Calculated properties

Crystal  Case  Method  Remark  ΔE_rxn per added molecule, 0 → 0.6 nm⁻² [eV]
pristine TiN(100)  inhibitor layer of octylphosphonic acid (bound by OctPO3H2 → PC8H18O3* + ½ H2), 1.78 nm² cell  optB88-vdW//r2SCAN+rVV10  r2SCAN+rVV10 missed its lab check on layers' densities and losses; its electronic state is in doubt  -3.60